First-principles data

DFT-r2SCAN predicts that a neutral P-on-V antisite in CrVO4-type PVO4 (space group Cmcm) (36-atom cell) (remark: not the ground state) has a net spin moment of the cell of 10 μB and a largest spin moment on one atom of 1.662 μB. DFT-r2SCAN predicts that the (11-20) surface of Hf6CN2 (space group P-31m) (8.3 Å film) has a work function of 3.49 eV. DFT-HSE06 gives HgFeO (space group C2/m) a density of states within about 0.2 eV of the Fermi level of 0.272 states/eV per atom, a spin polarisation near the Fermi level of -28.02 % and a largest spin moment on one atom of 3.286 μB. EAM (force field) predicts that the (11-20) surface of CuNiCo2 (space group P3m1) (3.7 Å film) has a surface energy of 2.09 J/m2.